With HSE06, we obtain for a germanium-site vacancy in zinc-blende Si$_{0.5}$Ge$_{0.5}$ (an ordered alloy, charge -3, spin 1/2, about C2v symmetry, nucleus: Ge with 4 Si at 2.40 to 2.43 Å, 6.51 Å from the atom with the most spin, mean of 2 alike) (remark: a lower, rearranged state exists; the state is in doubt; the isotropic part lacks core polarization) a smallest-magnitude principal value of the ⁷³Ge hyperfine tensor of -3.94 MHz, a germanium-73 hyperfine tensor eigenvalue with the middle absolute value of -4.09 MHz and a ⁷³Ge principal hyperfine coupling constant (largest in magnitude) of -6.85 MHz.
With HSE06, we obtain for the vacancy in diamond-cubic Ge in Fd$\bar{3}$m (at the measured lattice, charge -2, spin 1, about C3v symmetry, nucleus: Ge with 4 Ge at 2.45 to 2.46 Å, 4.27 Å from the atom with the most spin, mean of 3 alike) (remark: the ground state is unsure; probably depends on the cell's size; sensitive to the k-mesh; the isotropic part lacks core polarization) a smallest-magnitude principal value of the ⁷³Ge hyperfine tensor of -1.97 MHz, a germanium-73 hyperfine tensor eigenvalue with the middle absolute value of -2.04 MHz and a ⁷³Ge principal hyperfine coupling constant (largest in magnitude) of -4.17 MHz.
Calculations on the complex formed by a hydrogen interstitial defect and a germanium-site vacancy in rutile GeO$_2$ (charge -2, spin 1/2, about Cs symmetry, nucleus: Ge with 6 O at 1.76 to 1.97 Å, 1.91 Å from the atom with the most spin) with HSE06 (remark: the isotropic part lacks core polarization) yield a smallest-magnitude principal value of the ⁷³Ge hyperfine tensor of 9.81 MHz, a germanium-73 hyperfine tensor eigenvalue with the middle absolute value of 10.1 MHz and a ⁷³Ge principal hyperfine coupling constant (largest in magnitude) of 11.0 MHz.